Simulation summary

| Formula | System | Theory | Remark | Shortest F-Ti distance from the solute [Å] | Hirshfeld magnetic moment of the F solute [μB] | Voronoi volume of the F solute [Å³] |
|---|---|---|---|---|---|---|
| interstitial F at the coincidence interface of tetragonal MoSi2(110) with Ti(0001) | most stable site, one solute atom per 0.71 nm², matched at 4:9 surface cells, rotated by 0.1°, Ti strained by 2.8% and 2.5% | r²SCAN | an idealized interface, with no sites tried inside the Ti | 1.99 | 0.00 | 12.0 |